Within rev-vdW-DF2//r²SCAN+rVV10, the reaction Ru(chd)(CO)2* + H2 → RuH(CO)2(chd·H)* (and then RuC8H10O2 leaves to the gas) on TiN(111), with a full layer of O in the places of the next N, and H on one O in three, carrying the product of Ru(chd)(CO)3 → Ru(chd)(CO)2* + CO (0.93 nm² cell) (remark: not checked against measurements) is found to have an E(adsorbed products) − E(separated reactants) of -0.41 eV, a ΔE, separated reactants → separated products of 0.42 eV and a gaseous product desorption energy of 0.83 eV.

The initial uptake of tricarbonyl(trimethylenemethane)ruthenium with no inhibitor on Si(100)-(2×1), with one OH and one H on each dimer, and every OH on the same side of the row versus amorphous SiO2 with 4.1 OH per nm² (precursor at 10 Pa) was studied in transition-state theory on r²SCAN+rVV10 (no better than guessing on published processes) (remark: this method missed its lab check on sticking probabilities; first steps on ideal surfaces, not a film's selectivity; one patch of a glass that a learned potential made; the limits are for a further step that takes 1 s or no time; the reference surface relaxed to a lower form; the slab has a lower form; this approach missed its lab check on selectivity), where its lower limit of log10 of the uptake rate on hydroxylated Si over that on SiO2 (150 °C) equals -4.7, its lower limit of log10 of the uptake rate on hydroxylated Si over that on SiO2 (250 °C) equals -6.2, its lower limit of log10 of the uptake rate on hydroxylated Si over that on SiO2 (350 °C) equals -7.1, its upper limit of log10 of the uptake rate on hydroxylated Si over that on SiO2 (150 °C) equals -3.7, its upper limit of log10 of the uptake rate on hydroxylated Si over that on SiO2 (250 °C) equals -1.4 and its upper limit of log10 of the uptake rate on hydroxylated Si over that on SiO2 (350 °C) equals 0.9.

The reaction Ru(EtCp)2 → C14H17Ru* + H* (by C-H scission; Ru(EtCp)2 = bis(ethylcyclopentadienyl)ruthenium) on model Ru native oxide: disordered RuO2 overlayer on Ru(0001), 3.8 OH per nm² (at a gas pressure of 10 Pa, in a 1.57 nm² simulation cell) was studied in transition-state theory on optB88-vdW//r²SCAN+rVV10 (remark: r2SCAN+rVV10 missed its lab check on sticking probabilities; a by-product's leaving isn't counted; an approximate top, which may be no true saddle; its electronic state is in doubt; one patch of a glass that a learned potential made; the product can fall back, so it assumes a further step that takes 1 s), where its lg(r_net / s⁻¹) per site, competing pathways excluded, T = 150 °C equals 4.1, its lg(r_net / s⁻¹) per site, competing pathways excluded, T = 250 °C equals 3.1, its lg(r_net / s⁻¹) per site, competing pathways excluded, T = 350 °C equals 0.3 and its lg(r_net / s⁻¹) per site, competing pathways excluded, T = 450 °C equals -1.7.

The reaction N-H* + Ru(EtCp)2 → N-Ru(EtCp)* + EtCpH (Ru(EtCp)2 = bis(ethylcyclopentadienyl)ruthenium) at a full inhibitor layer of 1,2-ethanedithiol (bound by ethanedithiol + NH2* → C2H5S2* + NH3; 3.4 per nm²), less one molecule per cell, on amorphous Si3N4, surface groups: 4.3 NH2/nm² + 4.3 NH/nm² (A = 1.16 nm² per cell) was studied in optB88-vdW//r²SCAN+rVV10 (remark: not checked against measurements; a lower path may exist; an unconfirmed saddle; its edge-sharing tetrahedra may be unusually reactive; one patch of a glass that a learned potential made; the reference layer relaxed to a lower form; the slab has a lower form), where its energy of the transition state with respect to the separated reactants equals 1.76 eV, its energy barrier with respect to the adsorbed state equals 2.87 eV and its transition-state energy difference between the inhibited and uninhibited surfaces (inhibited − uninhibited, each at its best site) equals 0.47 eV.

The reaction Hf(NMe2)4 → C8H23HfN4* + H* (by C-H scission; Hf(NMe2)4 = tetrakis(dimethylamido)hafnium) at a full inhibitor layer of aniline (bound by aniline → C6H6N* + ½ H2; 3.4 per nm²), less one molecule per cell, on bare WC(0001), ending in W (0.88 nm² cell, gas at 10 Pa) was studied in transition-state theory on r²SCAN+rVV10 (remark: not checked against measurements; the layer has a lower form; with estimated vibrations), where its log10(k_rev/s⁻¹) at 250 °C equals 8.7 and its log10 of the probability of reaction per gas-surface collision at 250 °C equals -2.6.

Within r²SCAN+rVV10, tetraisopropoxohafnium adsorbed on bare cubic TaN(100), distorted (1.54 nm² cell) (remark: not checked against measurements; a structure isn't fully relaxed; the ideal slab's distortion is peculiar to this cell) is found to have a molecular ΔE_ads (negative for binding) of -4.91 eV.

The reaction MoO2(acac)2 → C10H13MoO6* + H* (by C-H scission; MoO2(acac)2 = bis(acetylacetonato)dioxomolybdenum) at a full inhibitor layer of acetylacetone (enol) (bound by Hacac → C5H7O2* + ½ H2; 2.7 per nm²) on clean (110) facet of W (at a gas pressure of 10 Pa, in a 1.48 nm² simulation cell) was studied in transition-state theory on r²SCAN+rVV10 (remark: not checked against measurements; with estimated vibrations), where its base-10 logarithm of the Arrhenius A factor for reaction from the adsorbed precursor state in s⁻¹ at 250 °C equals 8.8 and its log k (base 10, k in s⁻¹) for the surface reaction from the adsorbed state at 250 °C equals -2.6.

Within transition-state theory on r²SCAN+rVV10, MoCl5 adsorbed on a full inhibitor layer of ethanol (bound by EtOH + OH* → C2H5O* + H2O; 4.5 per nm²), less one molecule per cell, on hydroxylated m-ZrO2(-111), bridging OH coverage 4.5 nm⁻² (A = 1.33 nm² per cell) (remark: not checked against measurements; with estimated vibrations) is found to have an Arrhenius activation energy of molecular desorption at 400 °C of 1.75 eV, a base-10 logarithm of the Arrhenius A factor for non-dissociative desorption in s⁻¹ at 400 °C of 17.8, a lg(k_des/s⁻¹), molecular desorption, T = 250 °C of 0.9, a lg(k_des/s⁻¹), molecular desorption, T = 400 °C of 4.7 and a lg(k_des/s⁻¹), molecular desorption, T = 550 °C of 7.1.

Within transition-state theory on optB88-vdW//r²SCAN+rVV10, the reaction Ru(tmm)(CO)3 → Ru(tmm)(CO)2* + CO* (Ru(tmm)(CO)3 = tricarbonyl(trimethylenemethane)ruthenium) at a full inhibitor layer of (dimethylamino)trimethylsilane (bound by SiMe3(NMe2) → SiC5H14N* + ½ H2; 1.9 per nm²) on clean (0001) facet of Ru (at a gas pressure of 10 Pa, in a 1.57 nm² simulation cell) (remark: not checked against measurements; from a constrained structure, not a true saddle; the inhibitors move aside, over an unknown barrier; the inhibitors turn to a higher form, which may not be needed; the top may be a constrained point on the way into the layer; with estimated vibrations) is found to have an Arrhenius parameter E_a for the rate constant from the adsorbed state at 250 °C of 1.17 eV and a log k (base 10, k in s⁻¹) for the surface reaction from the adsorbed state at 250 °C of 0.8.

Within HSE06-D3(BJ)//r²SCAN+rVV10, the reaction O-[C3H9Si]* + HfCl4 → O-HfCl3* + [C3H9Si]Cl at a full inhibitor layer of (dimethylamino)trimethylsilane (bound by SiMe3(NMe2) + H* → SiC3H9* + C2H7N; 2.8 per nm²), less one molecule per cell, on hydroxyl-covered wurtzite ZnO(0001) (bridging OH coverage 5.6 nm⁻²) (A = 1.44 nm² per cell) (remark: not checked against measurements; other bonds change too; the polar slab has an unscreened field) is found to have an E(adsorbed products) − E(separated reactants) of -1.98 eV and a ΔE, separated reactants → separated products of -1.73 eV.

Within transition-state theory on rev-vdW-DF2//r²SCAN+rVV10, the reaction Hf(NMe2)4 → Hf(NMe2)3* + NMe2* (Hf(NMe2)4 = tetrakis(dimethylamido)hafnium) at a full inhibitor layer of butanethiol (bound by BuSH → C4H9S* + ½ H2; 7.0 per nm²), less one molecule per cell, on clean (111) facet of Rh (at a gas pressure of 10 Pa, in a 0.99 nm² simulation cell) (remark: not checked against measurements; a surface atom is drawn up, over an unknown barrier; from a constrained structure, not a true saddle; its electronic state is in doubt; r2SCAN+rVV10's magnetism here may be an artefact; the reference layer relaxed to a lower form; with estimated vibrations) is found to have a log k (base 10, k in s⁻¹) for the surface reaction from the adsorbed state at 250 °C of -51.3.

Within transition-state theory on HSE06-D3(BJ)//r²SCAN+rVV10, MoO2Cl2 adsorbed on a full inhibitor layer of octylphosphonic acid (bound by OctPO3H2 + OH* → PC8H18O3* + H2O; 4.1 per nm²) on amorphous SiO2 with 4.1 OH per nm² (1.45 nm² cell, gas at 10 Pa) (remark: not checked against measurements; one patch of a glass that a learned potential made; the slab has a lower form; with estimated vibrations) is found to have a lg θ_eq for molecular adsorption at 400 °C, with no reactions considered of -9.0.

Within optB88-vdW//r²SCAN+rVV10, the reaction RuH(chd)(CO)2* + H2 → RuH2(CO)2(chd·H)* on Si(100)-(2×1), with one H on each dimer atom, carrying the product of Ru(chd)(CO)3 → Ru(chd)(CO)2* + CO (A = 1.18 nm² per cell) (remark: not checked against measurements; other bonds change too) is found to have an E(adsorbed products) − E(separated reactants) of 0.47 eV.

Within r²SCAN+rVV10, the reaction C7H5O2* + H* → PhCOOH at a full inhibitor layer of benzoic acid (bound by PhCOOH + OH* → C7H5O2* + H2O; 5.0 per nm²) on a-HfO2 (6.7 OH/nm²) (A = 1.19 nm² per cell) (remark: this method missed its lab check on layers' densities and losses; one patch of a glass that a learned potential made) is found to have an activation barrier of 0.89 eV, a reaction energy before product desorption of 0.66 eV, an energy of reaction to the separated products of 1.83 eV and a gaseous product desorption energy of 1.17 eV.

Within transition-state theory on optB88-vdW//r²SCAN+rVV10, the reaction Ru(tmm)(CO)3 → Ru(tmm)(CO)2* + CO* (Ru(tmm)(CO)3 = tricarbonyl(trimethylenemethane)ruthenium) at a full inhibitor layer of (dimethylamino)trimethylsilane (bound by SiMe3(NMe2) → SiC5H14N* + H*; 2.7 per nm²) on clean CoSi2(111) terminated by a Si-Co-Si trilayer (at a gas pressure of 10 Pa, in a 1.10 nm² simulation cell) (remark: not checked against measurements; a higher saddle may lie on the way; a spectator ligand has slipped on or left its metal; from a constrained structure, not a true saddle; the top may be a constrained point on the way into the layer; with estimated vibrations) is found to have an Arrhenius parameter E_a for the rate constant from the adsorbed state at 250 °C of 2.48 eV, a log k (base 10, k in s⁻¹) for the surface reaction from the adsorbed state at 250 °C of -13.2, a log10(k_rev/s⁻¹) at 250 °C of 12.2 and a log10 of the site-normalised forward rate (s⁻¹) at 250 °C, reverse step neglected of -21.3.

Tricarbonyl(2,3-dimethylbutadiene)ruthenium adsorbed on 4H-SiC(0001) slab with every top-layer silicon atom terminated by one hydrogen atom (A = 0.98 nm² per cell) was studied in optB88-vdW//r²SCAN+rVV10 (remark: not checked against measurements; on the hexagonally stacked one of this polytype's two terraces), where its molecular ΔE_ads (negative for binding) equals -0.61 eV.

Within transition-state theory on r²SCAN+rVV10, bis(ethylcyclopentadienyl)ruthenium adsorbed on a full inhibitor layer of 3-hexyne (bound by hexyne + H* → C6H11*; 2.7 per nm²), less one molecule per cell, on a-WO3 with 4.1 OH/nm² (W native oxide model) (at a gas pressure of 10 Pa, in a 1.46 nm² simulation cell) (remark: not checked against measurements; one patch of a glass that a learned potential made; with estimated vibrations) is found to have a lg θ_eq for molecular adsorption at 250 °C, with no reactions considered of -6.1.

Within transition-state theory on r²SCAN+rVV10, the reaction F* + Hf(MeCp)2Me(OMe) → Me* + Hf(MeCp)2F(OMe) (Hf(MeCp)2Me(OMe) = methoxo(methyl)bis(methylcyclopentadienyl)hafnium) on a-Al2O3 with 7.2 F/nm² (at a gas pressure of 10 Pa, in a 2.22 nm² simulation cell) (remark: this method missed its lab check on sticking probabilities; a lower path may exist; an unconfirmed saddle; one patch of a glass that a learned potential made; other bonds change too; the slab has a lower form; with estimated vibrations) is found to have a lg(r_net / s⁻¹) per site, competing pathways excluded, T = 150 °C of -6.4, a lg(r_net / s⁻¹) per site, competing pathways excluded, T = 250 °C of -2.8, a lg(r_net / s⁻¹) per site, competing pathways excluded, T = 350 °C of -0.7 and a lg(r_net / s⁻¹) per site, competing pathways excluded, T = 450 °C of -0.9.

Within transition-state theory on r²SCAN+rVV10, the reaction O-[C4H12NSi]* + Hf(NMe2)4 → O-Hf(NMe2)3* + [C4H12NSi]NMe2 (Hf(NMe2)4 = tetrakis(dimethylamido)hafnium) at a full inhibitor layer of bis(dimethylamino)dimethylsilane (bound by SiMe2(NMe2)2 + H* → SiC4H12N* + C2H7N; 2.8 per nm²) on wurtzite CoO(0001) with 5.7 bridging OH per nm² (a model of cobalt's native oxide) (1.40 nm² cell, gas at 10 Pa) (remark: not checked against measurements; from a constrained structure, not a true saddle; other bonds change too; with estimated vibrations) is found to have a log k (base 10, k in s⁻¹) for the surface reaction from the adsorbed state at 250 °C of -34.1 and a log10 of the probability of reaction per gas-surface collision at 250 °C of -48.0.

The reaction [C4H7O2]* + HfCl4 → Cl* + [C4H7O2]HfCl3* at a full inhibitor layer of butanoic acid (bound by nPrCOOH → C4H7O2* + ½ H2; 6.1 per nm²), less one molecule per cell, on clean (111) facet of Cu (A = 1.48 nm² per cell) was studied in r²SCAN+rVV10 (remark: not checked against measurements), where its E(adsorbed products) − E(separated reactants) equals -1.71 eV.

Within transition-state theory on optB88-vdW//r²SCAN+rVV10, the reaction O-H* + HfCl4 → O-HfCl3* + HCl at a full inhibitor layer of (dimethylamino)trimethylsilane (bound by SiMe3(NMe2) + H* → SiC3H9* + C2H7N; 3.3 per nm²), less one molecule per cell, on Si0.5Ge0.5(100) surface with each dimer's Si bearing OH and its Ge bearing H, on alternate sides of the dimer row (at a gas pressure of 10 Pa, in a 1.22 nm² simulation cell) (remark: not checked against measurements; one random arrangement of the alloy; with estimated vibrations) is found to have a lg(r_net / s⁻¹) per site, competing pathways excluded, T = 150 °C of 3.8, a lg(r_net / s⁻¹) per site, competing pathways excluded, T = 250 °C of 3.2 and a lg(r_net / s⁻¹) per site, competing pathways excluded, T = 350 °C of 2.6.

The reaction MoO2Br* + H2 → MoHO2* + HBr on amorphous TiO2 with 4.1 OH per nm², carrying the product of O-H* + MoO2Br2 → O-MoO2Br* + HBr (1.46 nm² cell, gas at 10 Pa) was studied in transition-state theory on optB88-vdW//r²SCAN+rVV10 (remark: not checked against measurements; one patch of a glass that a learned potential made; the precursor's own reaction is doubtful), where its Arrhenius parameter E_a for the rate constant from the adsorbed state at 250 °C equals 1.21 eV, its log k (base 10, k in s⁻¹) for the surface reaction from the adsorbed state at 250 °C equals -1.9, its log10(k_rev/s⁻¹) at 250 °C equals 8.8, its k_B T² d ln k_des/dT for the gaseous product at 250 °C equals 0.39 eV, its log10 k in s⁻¹ for the product desorption step at 250 °C equals 11.2 and its log10 of the probability of reaction per gas-surface collision at 250 °C equals -14.2.

Within r²SCAN+rVV10, the reaction O-[C4H12NSi]* + HfCl4 → O-HfCl3* + [C4H12NSi]Cl at a full inhibitor layer of bis(dimethylamino)dimethylsilane (bound by SiMe2(NMe2)2 + H* → SiC4H12N* + C2H7N; 1.4 per nm²), less one molecule per cell, on OH-covered Cu2O(100) (5.6 bridging OH per nm²), a model for native Cu oxide (A = 1.43 nm² per cell) (remark: not checked against measurements) is found to have an energy of the transition state with respect to the separated reactants of 0.05 eV, an energy barrier with respect to the adsorbed state of 1.96 eV, an E(adsorbed products) − E(separated reactants) of -0.99 eV and a ΔE, separated reactants → separated products of -0.35 eV.

The reaction Ru(acac)(CO)2* + H2 → RuH(CO)2* + Hacac on AlN(0001), with NH2 on three in four of the top Al atoms and NH3 on the rest, carrying the product of N-H* + Ru(acac)2(CO)2 → N-Ru(acac)(CO)2* + Hacac (1.00 nm² cell) was studied in ωB97M-V//r²SCAN+rVV10 (remark: not checked against measurements; the polar slab has an unscreened field; the precursor's own reaction is doubtful), where its E(adsorbed products) − E(separated reactants) equals -0.51 eV, its ΔE, separated reactants → separated products equals 0.34 eV and its gaseous product desorption energy equals 0.85 eV.